First-principles data

Nb2Be17 (R-3m); DFT-r2SCAN; net magnetization 0.00 μB/atom